Formula & System & Functional & Remark & κ$_L$ (300 K, boundary MFP 20 nm) [W m⁻¹ K⁻¹] & κ$_L$ (300 K, boundary MFP 100 nm) [W m⁻¹ K⁻¹] & κ$_L$ (300 K, boundary MFP 1000 nm) [W m⁻¹ K⁻¹] \\
\hline
4H-carborundum & Co$_{\mathrm{Si}}$, 4H polytype, hexagonal silicon site, q = -2, 3 unpaired spins, without phonon-carrier scattering, defect density 1e20 cm⁻³, orientation-averaged & PBEsol (partly with r2SCAN force constants) + T-matrix and Boltzmann transport & the same calculation in r2SCAN missed its lab check on dopants that give free carriers; the defect's scattering is probably a little low; leaves out scattering by the defect's spin or reorientation; from a small supercell, whose images affect the defect strongly & 24.0 & 50.0 & 93.4 \\